DFT results

PBEsol ΔSCF on r2SCAN+rVV10 geometries run on α-cristobalite SiO2(101) with 4.9 Q³ silanols/nm², O atom (in C3H10NOSi; bonded to H and Si; accepting an H bond from O, donating an H bond to O) of the adsorbed product of the step O-SiMe2(NMe2)* + H2O → O-SiMe(NMe2)(OH)* + CH4 (earlier: SiMe2(NMe2)2 binds at O-H and loses NMe2 as HNMe2), adsorbate coverage of 0.61 per nm² (remark: not checked against measurements; the product may have lower forms) finished: ΔBE(O 1s) vs. gas-phase H2O (reference O bonded to 2 H) = -1.74 eV